[Rh(C₂H₇NO)(H₂O)₄]3+ (solvent: water), octahedral, singlet, ligand bound by 1 alcohol OH and 1 amine N, protonated at coordinated alcohol O; ligand, in any protonation state: ethanolamine by B3LYP-D4/C-PCM with no outer waters (remark: a structure keeps a stray imaginary mode) => Rh–N(amine) distance 2.028 Å, r(Rh–OH), ligand alcohol 2.039 Å, d_min(Rh–OH2) 2.047 Å, longest Rh–O(aqua) distance 2.102 Å